Q: What does r2SCAN give for CaCuP [P63/mmc]?
A: The mean atomic volume is 18.3 Å³ per atom.